Simulation summary

Crystal & Space group & Method & Remark & Result \\
\hline
Ba2CoAl & R3m & r²SCAN & - & density of states within about 0.2 eV of the Fermi level 1.149 states/eV per atom; mean Fermi velocity 2.074 10⁵ m/s; shear modulus (Hill average) 3.61 GPa; Young's modulus (Hill average) 10.09 GPa; elastic constant C11 32.15 GPa; elastic constant C12 22.70 GPa \\
orthorhombic AuF$_6$I & Immm & optB88-vdW & without LO-TO splitting & highest zone-center phonon 426 cm⁻¹ \\